Formula  Space group  Case  Method  Remark  Result
the reaction SiHCl3* → SiHCl2* + Cl* on Co/Si-terminated CoSi(100) precovered with 1.9 (EtCp) per nm²  -  1.56 nm² cell  harmonic transition-state theory on rev-vdW-DF2  this method missed its lab check on clean surfaces' barriers; it may split as it lands; DFT didn't follow the whole path  log10(kf/s⁻¹) at 200 °C 10.2; log10(kf/s⁻¹) at 300 °C 10.6; log10(kf/s⁻¹) at 400 °C 10.8
WN  Pm-3m  Rh diffusing interstitially  optB86b-vdW on r2SCAN geometries  not checked against measurements  3D migration barrier 4.67 eV; transition-state solution energy of Rh, highest saddle, vs. elemental bulk Rh 7.09 eV
hydroxylated m-HfO2(001) with 7.6 bridging OH/nm²  -  band of the bend of OH bonded to two Hf (the 2nd highest in wavenumber of 4 such; one mode per cell) at the reacting site after the step O-H* + HfCl4 → O-HfCl3* + HCl, 1.1 nm² cell  rev-vdW-DF2  not checked against measurements; the product may have lower forms  infrared intensity I⊥ (per cell, field perpendicular to the surface plane) 0.7 km/mol
bare AlN(10-10)  -  reaction H2 → H* + H* (dissociative adsorption), 0.93 nm² cell  r2SCAN+rVV10  -  Bader charge on the reacting Al atom in the transition state 2.46 e; Bader charge on the reacting N atom in the transition state -2.34 e
α-Ga2O3 (R-3c) with Si on 1.56% of the Ga sites (6.5×10²⁰ cm⁻³)  -  periodic array of neutral dopants, at the undoped r2SCAN lattice, no spin-orbit coupling  r2SCAN  not checked against measurements  ΔEV on doping (host-core aligned) -0.009 eV; valence-band-edge spectral weight after doping 98 %; Si character at the top of the valence band 0.0 %; EC(doped) − EC(undoped) with the host cores aligned -0.039 eV; unfolded weight at the conduction band edge Ec 100 %; Si contribution to the conduction band minimum 0.5 %
polar orthorhombic (Pca21) ZrO2 with Ga on 6.25% of the cation sites and compensating vacancies on 1.56% of the O sites  -  (001) film at -3% biaxial strain, one quasi-random Zr30Ga2O63 cell, uniform polarization reversal with oxygen crossing the cation planes, through Pbcm  r2SCAN+rVV10  -  transition-state cell volume normalized per cation site 32.27 Å³; theoretical bandgap (at the transition state) 3.8 eV
the aqueous cleavage of the Si-N bond of SiF3-NHBH2 (a cluster model of SiBN) by acid hydrolysis with H3O⁺  -  3 further explicit waters, etchant at 1 mol/L, associative path  r2SCAN-D4/SMD//B3LYP-D4  this method missed its lab check; probably too high, as the hydronium must stay beside the bond  Gibbs free energy of association of the separated reactants into the reactant complex at 25 °C 33.9 kJ mol⁻¹; ΔG of TS1 for Si-O bond formation at 25 °C with respect to the separate reactants 51.1 kJ mol⁻¹; Gibbs free energy of the first intermediate (adduct) relative to the separated reactants at 25 °C 50.9 kJ mol⁻¹; Gibbs energy of the Si–O bond-forming transition state (TS2) at 25 °C measured from the reactants at infinite separation 89.0 kJ mol⁻¹; Gibbs free energy change from the separated reactants to the second intermediate, an adduct, at 25 °C 72.5 kJ mol⁻¹; ΔG(TS3, H transfer) vs. separated reactants at 25 °C 71.2 kJ mol⁻¹
clean TiN(100) surface  -  surface Ti atom (bonded to 5 N, and to F of the adsorbate; 0.1 Å below the adsorbate-free surface's top heavy atom; one of 2 alike) beside intact adsorbed CH2F2, coverage 0.86 per nm²  r2SCAN ΔSCF on r2SCAN+rVV10 geometries  its lab check passed, but had no case like this; its calibration, in a metal, may not carry over  Ti 2p3/2 core-level binding energy relative to EF (calibrated against one experimental peak) 454.82 eV
α-quartz SiO2  P3221  C on O's site next to S on O's site, in its lowest form at each charge  DD-r2SCAN  the supercell may bias an open shell's anisotropy; not checked against measurements  dΔE_f/dε for (001) in-plane biaxial strain (positive in tension), q = +1, εF = 0 at the VBM 19 meV/%; strain derivative of the defect formation energy for uniaxial stress along [100] (tensile strain positive), charge state +1, EF at the VBM, minimum over defect orientations -42 meV/%; max. dE_f/dε over orientations (uniaxial stress ∥ [100], tensile ε > 0, q = +1, EF = E_VBM) 38 meV/%
gas-phase proton-transfer reaction PtF6 + HCOOH → Pt(HCOO)F5 + HF  -  -  ωB97M-V//ωB97X-D3(BJ)  this method missed its lab check on transition metals' reaction enthalpies; strong spin-orbit coupling is left out  molar reaction enthalpy ΔrH at T = 298 K -99.0 kJ mol⁻¹; free enthalpy of reaction ΔrG at 100 °C and 1 bar -97.7 kJ mol⁻¹; free enthalpy of reaction ΔrG at 200 °C and 1 bar -97.4 kJ mol⁻¹; free enthalpy of reaction ΔrG at 300 °C and 1 bar -97.2 kJ mol⁻¹; free enthalpy of reaction ΔrG at 400 °C and 1 bar -97.2 kJ mol⁻¹
beta-Si3N4  P63/m  Hf(Si)–C(Si) center, charge -3, spin 1/2, about C1 symmetry, nucleus: Si with 4 N at 1.77 to 1.91 Å and 1 C at 1.93 Å, 1.93 Å from the atom with the most spin  PBEsol on HSE06 geometries  -  spin density integrated over the atom's Voronoi cell 0.016 electrons
α-Al2O3  -  point defect Fe(i), charge +1, 3 unpaired electrons, no free-carrier scattering, 1e20 defects/cm³, averaged over directions  HSE06 (partly with r2SCAN force constants) + T-matrix and Boltzmann transport  the same calculation in r2SCAN missed its lab check on dopants that give free carriers; the defect's scattering is probably a little low; leaves out scattering by the defect's spin or reorientation  phonon thermal conductivity kph at 300 K for a Casimir length of 20 nm 10.2 W/m·K; phonon thermal conductivity kph at 300 K for a Casimir length of 100 nm 15.4 W/m·K; phonon thermal conductivity kph at 300 K for a Casimir length of 1000 nm 22.2 W/m·K
zinc-blende BN  -  point defect As(i), in the lowest form on its migration path  HSE06  a rival form or path lies close; not checked against measurements  relaxation volume in charge state -1 with the Fermi level at the valence band maximum 24.0 Å³; Ω_rel for q = -1 with EF at the conduction-band minimum 23.4 Å³
MgF2(110)  -  ligand transfer F* + AlCl(CH3)2 → Cl* + AlF(CH3)2, which hands Cl to a top Mg atom (originally bonded to 5 F), 1.58 nm² cell  ωB97M-V//r2SCAN+rVV10  not checked against measurements; the ligand ends on another atom  reaction energy at infinite separation of both reactants and products 0.10 eV
hexagonal La2O3  P-3m1  Cr on La's site, charge +1, spin 1, about C3v symmetry, nucleus: La with 7 O at 2.33 to 2.69 Å, 3.38 Å from the atom with the most spin, mean of 3 alike  DD-PBE0 on HSE06 geometries  hardly checked against measurements for such a metal; the isotropic part lacks core polarization  ¹³⁹La isotropic hyperfine coupling constant 19.8 MHz; ¹³⁹La dipolar hyperfine term A_dip (A∥ = A_iso + 2A_dip) 1.37 MHz
near-interface O vacancy complexed with 2 H atoms at Si4O5N2/Si(001)  -  4.7 Å into the amorphous Si4O5N2 from interface 1  r2SCAN  one site in one model; the defect moves or rebonds away from this site; its rebonding leaves an atom further out short of a bond; its depth differs with its charge; not checked against measurements  binding energy of 2 H atoms with respect to free atoms, positive for bound, Fermi level at the Si valence-band edge 7.20 eV